amorphous Ga2O3, Ga atom (bonded to 4 O; 3.74 Å from the defect) at an O vacancy (charge 0; the missing O was bonded to 3 Ga; nearest metals Ga at 1.6 Å, Ga at 1.6 Å, Ga at 2.7 Å, Ga at 3.1 Å and Ga at 3.6 Å) by DFT (r2SCAN) (remark: such values missed their lab check; a learned potential made the glass) -> C_Q(⁷¹Ga) -10.2 MHz, asymmetry parameter η of the electric field gradient tensor 0.79
W monomer at an A step (square microfacet) on Mg(0001) by transition-state theory on RPBE with r2SCAN+rVV10's prefactor (remark: the same calculation in r2SCAN+rVV10 missed its lab check on barriers; the adatom is metastable, as it's lower once it enters or rearranges the surface) -> per-path rate constant for hopping along the foot of the step at 25 °C 63000 s⁻¹, per-path rate constant for hopping along the foot of the step at 100 °C 2e+06 s⁻¹, per-path rate constant for hopping along the foot of the step at 250 °C 1.1e+08 s⁻¹, per-path rate constant for hopping along the foot of the step at 400 °C 9.6e+08 s⁻¹
amorphous In-Ga-Zn oxide (In:Ga:Zn = 2:3:1), In atom (bonded to 5 O; to 6 O without the defect; 3.99 Å from the defect) at an O vacancy (charge 0; the missing O was bonded to 1 In, 2 Ga and 1 Zn; nearest metals In at 1.6 Å, Ga at 1.7 Å, Ga at 2.3 Å, Zn at 2.8 Å and Ga at 3.4 Å) by HSE06 on r2SCAN geometries (remark: such values missed their lab check, which had only other elements; a learned potential made the glass) -> ¹¹⁵In quadrupolar coupling constant C_Q -159 MHz
quartz-type GeO$_{2}$, Hf$_\text{Ge}$–Si$_\text{Ge}$ pair, charge 0 by DFT (r2SCAN) (remark: such values missed their lab check) -> initial-state O 1s core-level binding energy shift relative to the pristine crystal for an atom 0.7 Å from the defect center -0.89 eV, initial-state O 1s core-level binding energy shift relative to the pristine crystal for an atom 2.1 Å from the defect center -0.31 eV, initial-state O 1s core-level binding energy shift relative to the pristine crystal for an atom 2.6 Å from the defect center -0.57 eV, initial-state O 1s core-level binding energy shift relative to the pristine crystal for an atom 2.7 Å from the defect center -0.26 eV, initial-state O 1s core-level binding energy shift relative to pristine bulk for an atom 2.9 Å from the defect center (3rd highest value among 3 inequivalent site types at that distance) -0.57 eV, initial-state O 1s core-level shift (ΔBE) from pristine bulk for one atom in the shell 2.9 Å from the defect center, ranked 2nd of the shell's 3 site classes by decreasing value -0.32 eV
bare Cu(100), ordered monolayer of the sulfonic acid C6H6O3S (R-SO3H → RSO3* + ½ H2, R = phenyl), 4.51 molecules per nm², 2 per cell by optB88-vdW on rev-vdW-DF2 geometries (remark: not checked against measurements; noisy by about 0.05 eV) -> bare-surface work function Φ$_{0}$ 4.83 eV
Ga$_{3}$AlP$_{4}$ (P$\bar{4}$3m), point defect B$_\text{Ga}$, an ordered alloy, with the pure elements as reservoirs by r2SCAN with HSE06 band edges (remark: not checked against measurements) -> defect formation energy with E$_{F}$ halfway between the VBM and CBM 1.40 eV, preferred defect charge q with the electron chemical potential at mid-gap 0.00 e
diffusion of the pair of substitutional Sb and a vacancy on Si sites in bulk fluorite CoSi2 by RPBE (remark: not checked against measurements) -> E$_{mig}$ 1.55 eV
AlN, Ti$_\text{Al}$–Zr$_\text{Al}$ pair, charge +1, spin 1/2, about Cs symmetry, nucleus: Zr with 5 N at 2.03 to 2.87 Å, part of the defect, 3.12 Å from the atom with the most spin by r2SCAN on HSE06 geometries (remark: hardly checked against measurements for such a metal; the isotropic part is numerically unsure by about 3 MHz; the isotropic part lacks core polarization; in a test radical the isotropic part was over 25% off the all-electron value) -> isotropic ⁹¹Zr HFCC 8.29 MHz
clean GaN(10$\bar{1}$0) surface, surface Ga atom (bonded to H and 3 N; 0.1 Å above the adsorbate-free surface's top heavy atom) beside reacted GeH4 (split into GeH3 (on N) and H (on Ga)), coverage 1.01 per nm² by r2SCAN ΔSCF on r2SCAN+rVV10 geometries (remark: its lab check passed, but had no case like this; its calibration, in a metal, may not carry over; other products may be lower) -> Ga 2p3/2 BE (vs. E$_{vac}$ of the adsorbate-free surface, one-point calibration to experiment) 1121.94 eV
amorphous oxide of In and Ga in the atomic ratio 1:5, O atom (bonded to 3 Ga at 1.86 to 1.89 Å), defect-free, quenched sample 5 by LAK on r2SCAN geometries (remark: such values missed their lab check; a learned potential made the glass) -> ¹⁷O quadrupolar coupling constant C_Q 5.15 MHz
α-Al$_{2}$O$_{3}$ (R$\bar{3}$c), point defect Mo$_\text{Al}$, charge +2, spin 1/2, about C1 symmetry, nucleus: Al with 6 O at 1.85 to 1.98 Å, 3.57 Å from the atom with the most spin by r2SCAN on HSE06 geometries -> aluminum-27 nuclear quadrupole coupling eQV_zz/h -1.62 MHz, spin-up minus spin-down electron count in the atom's Voronoi cell 0.003 electrons
amorphous In-Ga-Zn-O (In:Ga:Zn = 3:1:1), O atom (bonded to 2 In, 1 Ga and 1 Zn; 3.94 Å from the defect) at an O vacancy with one H 2.2 Å away (charge -1; as H on metal; the missing O was bonded to 4 In; the metals nearest to the vacant site are In at 1.8 Å, In at 2.0 Å, In at 2.4 Å, In at 2.6 Å and In at 3.7 Å) by HSE06 on r2SCAN geometries (remark: such values missed their lab check; a learned potential made the glass; it may ionize in a larger cell; metals trap two of the electrons, and in HSE06 such forms are almost never as stable as charge +1) -> ¹⁷O quadrupolar coupling constant C_Q -2.74 MHz
transition state of the gas-phase protolysis Rh(EtCp)(CO)2 + HCOOH → Rh(HCOO)(CO)2 + EtCpH, singlet path; EtCpH: 1-ethylcyclopentadiene by ωB97X-D3(BJ) -> breaking Rh–C bond length 2.34 Å, Mayer bond order (MBO) of the Rh–C bond being broken 0.80, breaking H–O bond length 1.21 Å, Mayer bond order (MBO) of the H–O bond being broken 0.48, forming Rh–O bond length 2.12 Å, MBO(Rh···O) for the bond being formed 0.33
MgZn7Se8 (F-43m), Rh on Mg's site, an ordered alloy, in the growth that favours it most, with chemical potentials relative to the elements of -0.02 eV for Rh and -2.1 eV for Mg by r2SCAN with HSE06 band edges (remark: the defect may not keep this charge in a larger cell; not checked against measurements) -> defect formation energy ΔH$_{D}$,q (q = +3, E$_{F}$ = E$_{V}$) 0.89 eV
Ta interstitial in hydrogenated amorphous silicon carbonitride (a-SiCN:H, 39 at.% H), mean over cells' lowest sites by PBEsol on r2SCAN geometries (remark: not checked against measurements; the glass is a bond-switching model; this method may prefer other sites) -> double donor level (+2/+1) above E$_{v}$ 0.12 eV, donor level (+1/0) above E$_{v}$ 1.89 eV
unsupported 6-cation-layer HfO$_{2}$ ($\bar{1}$11) slab cleaved from the monoclinic P21/c phase, bare, doped with 2 Lu for Hf and 1 O vacancy per 44 Å² cell, dopants in the second cation layer by PBEsol on r2SCAN+rVV10 geometries (remark: the same calculation in r2SCAN+rVV10 missed its lab check; includes a move of the O vacancy to the surface) -> energy change on moving Lu from the film's middle to the site, negative if favorable -0.483 eV per Lu